crystal	symmetry	theory	remark	energy of mixing ΔE$_{mix}$ (reference states: NaLa$_2$TaO$_6$ and NaLa$_2$TaS$_6$, both in space group P21/c) [meV/atom]
triclinic Na$_2$La$_4$Ta$_2$S$_{11}$O	P1	AM05	doubtful: it includes the strain energy of another functional's geometry	16.87
monoclinic NaLa$_2$TaS$_3$O$_3$	Pc	DFT (r2SCAN)	doubtful: the cell and its end members may not have kept one structure	36.50